We ran HSE06 at r²SCAN's lattice on C on B's site in BN [F-43m] (charge +1, Td symmetry, atom: the defect's C, with 4 N as neighbours) and found that its single-atom (Einstein) wavenumber (stiffest axis, with all other atoms held) is 981 cm-1.
When a F–Si defect pair (F_O–Si_Hf) in HfZrO4 (HZO) [Pc] (polar orthorhombic phase, Hf and Zr in alternate (001) planes, charge -1, at a 4-fold site of O, C1 symmetry, atom: the defect's F, with 1 Hf, 2 Zr and 3 O as neighbours) is calculated with PBEsol at r²SCAN's lattice, the single-atom (Einstein) wavenumber (stiffest axis, with all other atoms held) is 459 cm-1.
We ran DFT (r2SCAN) on a Ge–O defect pair (Ge_Zr–O_i) in monoclinic zirconia [P21/c] (charge +2, at a 3-fold site of O, C1 symmetry, atom: the defect's O with the shorter distance to its nearest O, with 1 O and 3 Zr as neighbours) and found that its single-atom (Einstein) wavenumber (stiffest axis, with all other atoms held) is 656 cm-1, its single-atom (Einstein) wavenumber (middle axis, with all other atoms held) is 409 cm-1 and its single-atom (Einstein) wavenumber (softest axis, with all other atoms held) is 339 cm-1.
We ran DFT (r2SCAN) on a C–F defect pair (C_Ge–F_i) in α-germanium (at the measured lattice, charge +1, Cs symmetry, atom: the defect's F, with 2 Ge as neighbours) and found that its single-atom (Einstein) wavenumber (stiffest axis, with all other atoms held) is 484 cm-1, its single-atom (Einstein) wavenumber (middle axis, with all other atoms held) is 190 cm-1 and its single-atom (Einstein) wavenumber (softest axis, with all other atoms held) is 101 cm-1.
When a Cl–O defect pair (Cl_Se–O_Se) in 2H-tungsten diselenide (2H polytype, at the measured lattice, charge 0, Cs symmetry, atom: the defect's Cl, with 3 W and 1 O as neighbours) is calculated with DFT (r2SCAN), the single-atom (Einstein) wavenumber (stiffest axis, with all other atoms held) is 278 cm-1, the single-atom (Einstein) wavenumber (middle axis, with all other atoms held) is 242 cm-1 and the single-atom (Einstein) wavenumber (softest axis, with all other atoms held) is 152 cm-1.
We ran DFT (r2SCAN) on a Si–vacancy defect pair (Si_Ga–V_Ga) in hexagonal gallium nitride (charge 0, C1 symmetry, atom: the defect's Si, with 4 N as neighbours) (remark: the ground state's spin is unsure) and found that its single-atom (Einstein) wavenumber (stiffest axis, with all other atoms held) is 609 cm-1, its single-atom (Einstein) wavenumber (middle axis, with all other atoms held) is 517 cm-1 and its single-atom (Einstein) wavenumber (softest axis, with all other atoms held) is 504 cm-1.
When a C–Ti defect pair (C_S–Ti_Mo) in 2H-molybdenum disulfide [P63/mmc] (2H polytype, at the measured lattice, charge 0, Cs symmetry, atom: the defect's C, with 2 Mo, 1 S and 1 Ti as neighbours) is calculated with DFT (r2SCAN), the single-atom (Einstein) wavenumber (stiffest axis, with all other atoms held) is 634 cm-1, the single-atom (Einstein) wavenumber (middle axis, with all other atoms held) is 550 cm-1 and the single-atom (Einstein) wavenumber (softest axis, with all other atoms held) is 428 cm-1.
We ran DFT (r2SCAN) on a Si–Si defect pair (Si_Al–Si_Al) in theta-alumina (charge 0, Cs symmetry, atom: one of the defect's two Si, with 4 O and 1 Si as neighbours) and found that its single-atom (Einstein) wavenumber (stiffest axis, with all other atoms held) is 558 cm-1, its single-atom (Einstein) wavenumber (middle axis, with all other atoms held) is 527 cm-1 and its single-atom (Einstein) wavenumber (softest axis, with all other atoms held) is 448 cm-1.
We ran DFT (r2SCAN) on Cl on Te's site next to P on Te's site in zinc-blende CdTe [F-43m] (charge 0, Cs symmetry, atom: the defect's P, with 4 Cd as neighbours) and found that its single-atom (Einstein) wavenumber (stiffest axis, with all other atoms held) is 307 cm-1, its single-atom (Einstein) wavenumber (middle axis, with all other atoms held) is 291 cm-1 and its single-atom (Einstein) wavenumber (softest axis, with all other atoms held) is 265 cm-1.
When a B–H defect pair (B_C–H_i) in zinc blende silicon carbide (3C polytype, charge 0, C2v symmetry, atom: the defect's B, with 1 H and 4 Si as neighbours) is calculated with DFT (r2SCAN), the single-atom (Einstein) wavenumber (stiffest axis, with all other atoms held) is 978 cm-1, the single-atom (Einstein) wavenumber (middle axis, with all other atoms held) is 799 cm-1 and the single-atom (Einstein) wavenumber (softest axis, with all other atoms held) is 614 cm-1.
We ran DFT (r2SCAN) on a Ca–Si defect pair (Ca_Al–Si_Al) in wurtzite aluminum nitride [P63mc] (charge +1, C1 symmetry, atom: the defect's Si, with 4 N as neighbours) and found that its single-atom (Einstein) wavenumber (stiffest axis, with all other atoms held) is 600 cm-1, its single-atom (Einstein) wavenumber (middle axis, with all other atoms held) is 543 cm-1 and its single-atom (Einstein) wavenumber (softest axis, with all other atoms held) is 527 cm-1.
We ran DFT (r2SCAN) on an O–O defect pair (O_As–O_As) in B3 aluminum arsenide (charge +2, C2v symmetry, atom: one of the defect's two O, with 3 Al as neighbours) (remark: further local modes may be missing) and found that its single-atom (Einstein) wavenumber (stiffest axis, with all other atoms held) is 441 cm-1, its single-atom (Einstein) wavenumber (middle axis, with all other atoms held) is 413 cm-1 and its single-atom (Einstein) wavenumber (softest axis, with all other atoms held) is 323 cm-1.
When a Mg–O defect pair (Mg_C–O_C) in cubic diamond (carbon) (charge -2, Cs symmetry, atom: the defect's O, with 2 C and 1 Mg as neighbours) is calculated with PBEsol at r²SCAN's lattice, the single-atom (Einstein) wavenumber (stiffest axis, with all other atoms held) is 957 cm-1.
When a N–Si defect pair (N_O–Si_Y) in cubic yttrium oxide (charge +3, C1 symmetry, atom: the defect's Si, with 3 O and 1 N as neighbours) is calculated with DFT (r2SCAN), the single-atom (Einstein) wavenumber (stiffest axis, with all other atoms held) is 670 cm-1, the single-atom (Einstein) wavenumber (middle axis, with all other atoms held) is 614 cm-1 and the single-atom (Einstein) wavenumber (softest axis, with all other atoms held) is 543 cm-1.
When a N–Si defect pair (N_O–Si_Ga) in monoclinic gallium oxide (charge 0, at a 4-fold site of O and a 4-fold site of Ga, Cs symmetry, atom: the defect's Si, with 3 O and 1 N as neighbours) is calculated with DFT (r2SCAN), the single-atom (Einstein) wavenumber (stiffest axis, with all other atoms held) is 622 cm-1, the single-atom (Einstein) wavenumber (middle axis, with all other atoms held) is 618 cm-1 and the single-atom (Einstein) wavenumber (softest axis, with all other atoms held) is 574 cm-1.
When P incorporated on the O sublattice (P_O) in wurtzite zinc oxide [P63mc] (charge -1, C3v symmetry, atom: the defect's P, with 4 Zn as neighbours) is calculated with DFT (r2SCAN), the single-atom (Einstein) wavenumber (stiffest axis, with all other atoms held) is 379 cm-1, the single-atom (Einstein) wavenumber (middle axis, with all other atoms held) is 378 cm-1 and the single-atom (Einstein) wavenumber (softest axis, with all other atoms held) is 368 cm-1.
When a C–S defect pair (C_As–S_As) in zinc blende gallium arsenide (charge 0, Cs symmetry, atom: the defect's S, with 4 Ga as neighbours) is calculated with DFT (r2SCAN), the single-atom (Einstein) wavenumber (stiffest axis, with all other atoms held) is 245 cm-1, the single-atom (Einstein) wavenumber (middle axis, with all other atoms held) is 240 cm-1 and the single-atom (Einstein) wavenumber (softest axis, with all other atoms held) is 198 cm-1.
We ran RPBE at r²SCAN's lattice on Si incorporated on the Hf sublattice (Si_Hf) in ferroelectric orthorhombic hafnium oxide (charge -2, C1 symmetry, atom: the defect's Si, with 3 O as neighbours) and found that its single-atom (Einstein) wavenumber (stiffest axis, with all other atoms held) is 394 cm-1.
We ran DFT (r2SCAN) on a F–Si defect pair (F_O–Si_Ge) in hexagonal germanium dioxide (charge +1, C1 symmetry, atom: the defect's F, with 1 Si, 6 O and 1 Ge as neighbours) and found that its single-atom (Einstein) wavenumber (stiffest axis, with all other atoms held) is 696 cm-1, its single-atom (Einstein) wavenumber (middle axis, with all other atoms held) is 233 cm-1 and its single-atom (Einstein) wavenumber (softest axis, with all other atoms held) is 214 cm-1.
When an Al interstitial (Al_i) in diamond cubic silicon [Fd-3m] (charge +2, Td symmetry, atom: the defect's Al, with 10 Si as neighbours) is calculated with PBEsol at r²SCAN's lattice, the single-atom (Einstein) wavenumber (stiffest axis, with all other atoms held, 64-site cell, one k-point) is 274 cm-1.
We ran PBEsol at r²SCAN's lattice on Al on Sc's site next to Zr on Sc's site in cubic Sc2O3 [Ia-3] (charge 0, C1 symmetry, atom: the defect's Al, with 6 O as neighbours) and found that its single-atom (Einstein) wavenumber (stiffest axis, with all other atoms held) is 404 cm-1.
When Mg on In's site next to N on P's site in zinc-blende InP [F-43m] (charge -1, C3v symmetry, atom: the defect's Mg, with 1 N and 3 P as neighbours) is calculated with DFT (r2SCAN), the single-atom (Einstein) wavenumber (stiffest axis, with all other atoms held) is 291 cm-1, the single-atom (Einstein) wavenumber (middle axis, with all other atoms held) is 246 cm-1 and the single-atom (Einstein) wavenumber (softest axis, with all other atoms held) is 244 cm-1.